Simulation summary

crystal; space group; case; method; remark; result
bare GaAs(110); -; "Cl atom (bonded to Zr; one of 2 alike) of intact adsorbed ZrCl4, coverage 0.74 per nm²"; r²SCAN on r²SCAN+rVV10 geometries; -; "Bader charge on Cl in the ground state -0.57 e; final-state Bader charge of Cl, including the core-hole charge 0.08 e; ΔN_Bader of the adsorbate (core-hole state minus ground state, overestimates charge transfer) 0.31"
hydroxylated (0001) surface of α-Al2O3 with a bridging OH density of 15.3 nm⁻²; -; "Cl atom (in ClHSi; bonded to Si; accepting an H bond from O) of the adsorbed product of the step O-H* + O-SiHCl2* → (O)2SiHCl* + HCl (earlier: SiHCl3 binds at O-H and loses Cl as HCl), 0.73 nm⁻² coverage"; r²SCAN on r²SCAN+rVV10 geometries; the product may have lower forms; "Bader charge on Cl in the ground state -0.79 e; final-state Bader charge of Cl, including the core-hole charge 0.01 e; ΔN_Bader of the adsorbate (core-hole state minus ground state, overestimates charge transfer) 0.18"
Si(100)-2×1 surface saturated with H–Si–Si–OH dimers, all oriented the same way within a row; -; "Cl atom (bonded to Si; one of 2 alike) of intact adsorbed SiCl2, 0.85 nm⁻² coverage"; r²SCAN on r²SCAN+rVV10 geometries; "the surface is metastable, as it has a lower form; at best metastable, as a reacted form is lower"; "Bader charge on Cl in the ground state -0.77 e; final-state Bader charge of Cl, including the core-hole charge -0.03 e; ΔN_Bader of the adsorbate (core-hole state minus ground state, overestimates charge transfer) 0.14; difference between the highest and lowest initial-state Cl 2p3/2 shifts of like atoms 0.13 eV"
clean c-TaN(100) with a distorted structure; -; "Cl atom (bonded to W, and to Ta of the surface; Cl-W 2.43 Å, Cl-surface Ta 2.41 Å; one of 2 alike) of intact adsorbed WCl5, 0.65 nm⁻² coverage"; r²SCAN on r²SCAN+rVV10 geometries; "the thin slab distorts; the surface is metastable, as it has a lower form"; "Bader charge on Cl in the ground state -0.56 e; final-state Bader charge of Cl, including the core-hole charge -0.03 e; ΔN_Bader of the adsorbate (core-hole state minus ground state, overestimates charge transfer) 0.67"
hafnium (Hf); P6_3/mmc, no. 194; vacancy-trapped chlorine, Cl at a site neighboring 5 Hf; r2SCAN meta-GGA; -; "QTAIM atomic charge q(Cl) -1.07 e; Bader atomic volume of chlorine 19.6 Å3"
bare GaN(10-10); -; Cl atom (bonded to Ta) of intact adsorbed TaCl5, coverage 1.01 per nm²; r²SCAN on r²SCAN+rVV10 geometries; partly dissociated, with a bond stretched by over 18%; "Bader charge on Cl in the ground state -0.52 e; final-state Bader charge of Cl, including the core-hole charge 0.10 e; ΔN_Bader of the adsorbate (core-hole state minus ground state, overestimates charge transfer) 0.41"
pristine Pd(111); -; "Cl atom (in Cl4Mo; bonded to Mo, and to Pd of the surface; one of 4 alike) of the adsorbed product of the step MoCl5 → MoCl4* + Cl*, 0.95 nm⁻² coverage"; r²SCAN on r²SCAN+rVV10 geometries; "may be in another magnetic state; the product may have lower forms; may include a change of magnetic state"; "final-state Bader charge of Cl, including the core-hole charge -0.01 e; ΔN_Bader of the adsorbate (core-hole state minus ground state, overestimates charge transfer) 0.74"
pristine Co(0001); -; "Cl atom (bonded to 3 Co of the surface; one of 2 alike) of reacted GaCl3 (split into ClGa (on Co) and 2 × Cl (on Co)), 1.19 nm⁻² coverage"; r²SCAN on r²SCAN+rVV10 geometries; other products may be lower; "Bader charge on Cl in the ground state -0.54 e; final-state Bader charge of Cl, including the core-hole charge -0.04 e; ΔN_Bader of the adsorbate (core-hole state minus ground state, overestimates charge transfer) 0.56"
OCH3-terminated α-cristobalite SiO2(101) (4.9 OCH3/nm²); -; Cl atom (bonded to C of the surface) of reacted SiCl4 (split into Cl3Si (on O) and CH3Cl (with CH3 from the slab, with no bond to the surface)), 0.61 nm⁻² coverage; r²SCAN on r²SCAN+rVV10 geometries; other products may be lower; "Bader charge on Cl in the ground state -0.31 e; final-state Bader charge of Cl, including the core-hole charge 0.27 e; ΔN_Bader of the adsorbate (core-hole state minus ground state, overestimates charge transfer) 0.42"
clean bixbyite In2O3(111) surface; -; "Cl atom (in ClH2Si; bonded to Si) of reacted SiH2Cl2 (split into ClH2Si (on O) and Cl (on In)), 0.56 nm⁻² coverage"; r²SCAN on r²SCAN+rVV10 geometries; other products may be lower; "Bader charge on Cl in the ground state -0.76 e; final-state Bader charge of Cl, including the core-hole charge -0.01 e; ΔN_Bader of the adsorbate (core-hole state minus ground state, overestimates charge transfer) 0.16"
hydroxylated bixbyite Y2O3(111), with 3.1 bridging OH per nm²; -; Cl atom (bonded to 2 Y of the surface) of reacted MoO2Cl2 (split into ClMoO2 (on O and Y) and Cl (on Y)), coverage 0.52 per nm²; r²SCAN on r²SCAN+rVV10 geometries; other products may be lower; "Bader charge on Cl in the ground state -0.80 e; final-state Bader charge of Cl, including the core-hole charge 0.00 e; ΔN_Bader of the adsorbate (core-hole state minus ground state, overestimates charge transfer) 0.18"
bare CoSi2(111), ending in a Si-Co-Si trilayer; -; Cl atom (bonded to Si and Co of the surface) of reacted MoOCl4 (split into Cl2MoO (on Co and Si), Cl (on Si) and Cl (on Co and Si)), coverage 0.91 per nm²; r²SCAN on r²SCAN+rVV10 geometries; other products may be lower; "Bader charge on Cl in the ground state -0.66 e; final-state Bader charge of Cl, including the core-hole charge -0.09 e; ΔN_Bader of the adsorbate (core-hole state minus ground state, overestimates charge transfer) 0.53"
TiN(111), with a full layer of NH in the places of the next N; -; "Cl atom (in ClF, which has no bond to the surface; bonded to F; accepting 2 H bonds from N) of reacted ClF3 (split into ClF2 (on Ti) and F (on Ti)), coverage 1.08 per nm²"; r²SCAN on r²SCAN+rVV10 geometries; "an idealized termination; other products may be lower"; Bader charge on Cl in the ground state 0.34 e
pristine Rh(111); -; Cl atom (bonded to W, and to Rh of the surface) of intact adsorbed WOCl4, 1.01 nm⁻² coverage; r²SCAN on r²SCAN+rVV10 geometries; "partly dissociated, with a bond stretched by over 18%; at best metastable, as a reacted form is lower"; "Bader charge on Cl in the ground state -0.44 e; final-state Bader charge of Cl, including the core-hole charge 0.00 e; ΔN_Bader of the adsorbate (core-hole state minus ground state, overestimates charge transfer) 0.72"
palladium silicide (Pd2Si); P-62m, no. 189; Cl interstitial defect (Cl_{i}), preferred site, Cl with 9 Pd and 2 Si as neighbors, host Si displaced from regular lattice positions; r2SCAN meta-GGA; -; "QTAIM atomic charge q(Cl) -0.52 e; Bader atomic volume of chlorine 16.2 Å3"
aminated monoclinic HfO2(001) (bridging NH2: 3.8 nm⁻², bridging OH: 3.8 nm⁻²); -; "Cl atom (bonded to B, and to Hf of the surface; accepting an H bond from N) of intact adsorbed BCl3, 0.95 nm⁻² coverage"; r²SCAN on r²SCAN+rVV10 geometries; the surface is metastable, as it has a lower form; "Bader charge on Cl in the ground state -0.69 e; final-state Bader charge of Cl, including the core-hole charge 0.03 e; ΔN_Bader of the adsorbate (core-hole state minus ground state, overestimates charge transfer) 0.17"
clean β-Si3N4(10-10) surface; -; "Cl atom (bonded to Si of the surface; one of 2 alike) of reacted AlCl3 (split into AlCl (on N) and 2 × Cl (on Si)), 0.76 nm⁻² coverage"; r²SCAN on r²SCAN+rVV10 geometries; other products may be lower; "Bader charge on Cl in the ground state -0.75 e; final-state Bader charge of Cl, including the core-hole charge 0.03 e; ΔN_Bader of the adsorbate (core-hole state minus ground state, overestimates charge transfer) 0.20"
Ge(100)-2×1 surface saturated with H–Ge–Ge–OH dimers, all oriented the same way within a row; -; "Cl atom (bonded to Ge of the surface; accepting an H bond from O) of reacted ZrCl4 (split into Cl3HOZr (with OH from the slab, on O) and Cl (on Ge)), 0.78 nm⁻² coverage"; r²SCAN on r²SCAN+rVV10 geometries; other products may be lower; "Bader charge on Cl in the ground state -0.55 e; final-state Bader charge of Cl, including the core-hole charge 0.07 e; ΔN_Bader of the adsorbate (core-hole state minus ground state, overestimates charge transfer) 0.30"
pristine Cu(111); -; "Cl atom (in Cl4Ta; bonded to Ta) of the adsorbed product of the step TaCl5 → TaCl4* + Cl*, 1.14 nm⁻² coverage"; r²SCAN on r²SCAN+rVV10 geometries; the product may have lower forms; "Bader charge on Cl in the ground state -0.53 e; final-state Bader charge of Cl, including the core-hole charge 0.03 e; ΔN_Bader of the adsorbate (core-hole state minus ground state, overestimates charge transfer) 0.81"
hydroxyl-terminated wurtzite ZnO(0001) with bridging OH at a surface density of 5.6 nm⁻²; -; "Cl atom (in Cl4Ta; bonded to Ta; Cl-Ta 2.42 Å) of reacted TaCl5 (split into Cl4Ta (on O and Zn) and Cl (on Zn)), 0.92 nm⁻² coverage"; r²SCAN on r²SCAN+rVV10 geometries; "the slab has an unscreened polarization field; other products may be lower"; "Bader charge on Cl in the ground state -0.64 e; final-state Bader charge of Cl, including the core-hole charge 0.07 e; ΔN_Bader of the adsorbate (core-hole state minus ground state, overestimates charge transfer) 0.27"
clean In0.5Ga0.5As(110); -; Cl atom (bonded to Ga of the surface) of reacted Si2Cl6 (split into Cl5Si2 (on As) and Cl (on Ga)), 0.69 nm⁻² coverage; r²SCAN on r²SCAN+rVV10 geometries; "the alloy is an ordered stand-in; other products may be lower"; "Bader charge on Cl in the ground state -0.62 e; final-state Bader charge of Cl, including the core-hole charge 0.05 e; ΔN_Bader of the adsorbate (core-hole state minus ground state, overestimates charge transfer) 0.24"